When an O atom (bonded to 3 In; 3.07 Å from the defect) at an O vacancy (charge +2; the missing O was bonded to 1 In, 1 Ga and 2 Zn; nearest metals In at 2.2 Å, Ga at 2.4 Å, Zn at 2.4 Å, Zn at 2.5 Å and In at 3.6 Å) in amorphous phase of InGaZnO4 (270 K/ps quench) is calculated with LAK on r2SCAN geometries (remark: such values missed their lab check; a learned potential made the glass), the ¹⁷O C_Q is 4.30 MHz.